Hf2Nb4CN5 (space group No. 156), neutral antisite N on the C sublattice, 48-atom supercell, referenced to the pure elements / hybrid DFT (HSE06) (remark: doubtful: it includes the strain energy of another functional's geometry) / E_f -1.5 eV
RaHfS3 (space group No. 38) / DSH / theoretical largest E_g near the Fermi energy 1.636 eV / theoretical HOMO-LUMO gap 1.636 eV
TiRh2Al3 (space group No. 123), (110) surface, 8.3 Å thick film / DFT (PBEsol) / theoretical E_g 0.0 eV
Ta3TiV2C6 (space group No. 156), Ge on the C site (site 2 of 6), 1/24 substitution / hybrid DFT (HSE06) (remark: doubtful: the cells may differ in a second way, such as a distortion that only some of them made, so their differences needn't come from the stated change) / average DOS within approximately ±0.4 eV of the Fermi level 0.273 states/eV per atom
SnGe8Si3 (space group No. 5), Sb on the Ge site (site 4 of 5), 1/24 substitution / DFT (r2SCAN) / a-axis length 5.732 Å / lattice constant b 17.06 Å / c-axis length 5.723 Å / average distance from the impurity site to the 4 nearest atoms 2.658 Å / per-atom volume change ΔV/V_0 1.874 %
CsHg2GaSe4 (space group No. 23) / DFT (r2SCAN) / theoretical E_g (direct) 1.736 eV
HfTi2Ru4Al (space group No. 47) / MACE-MPA-0 (machine-learned potential) / Hill shear modulus 111.9 GPa / Young's modulus E in the Hill approximation 286.2 GPa / mixing energy relative to Hf3Ru4Al and Ti3Ru4Al in the Pmmm structure 29.21 meV atom⁻¹ / Voigt-Reuss-Hill Poisson ratio ν_VRH 0.279 / polycrystalline longitudinal sound velocity 6.113 km/s / isotropic aggregate V_S 3.384 km/s
RuCoAg2 (space group P-3m1), Mg substituting for Ag (next to 9 Ag and 3 Ru), 25% Mg / DFT (LDA) / average DOS within approximately ±0.4 eV of the Fermi level 1.025 states/eV per atom / degree of spin polarisation around E_F -23.09 % / cell spin magnetic moment 3.146 μ_B / largest single-site spin moment (m_max) 1.743 μ_B
Cd2ZnSSe2 (space group No. 156), (11-20) surface, 10.3 Å thick film / r2SCAN+D4 / electron affinity (EA) 4.1 eV
TiV2NbO8 (space group No. 35), W on the Nb site, 1/4 substitution / hybrid DFT (HSE06) / substitution energy E_sub 1.7 eV
AcTlSe2 (space group R-3m), (11-20) surface, 11.3 Å film / hybrid DFT (HSE06) / surface energy per unit area 0.6 J m-2
NaInGe (space group No. 216) / hybrid DFT (HSE06) / average DOS within approximately ±0.4 eV of the Fermi level 0.049 states/eV per atom